First-principles data

ZrPd2Sb [P63/mmc], Ge_Sb, 1-in-8 replacement by HSE06 hybrid DFT -> average DOS within approximately ±0.4 eV of the Fermi level 0.415 states/eV per atom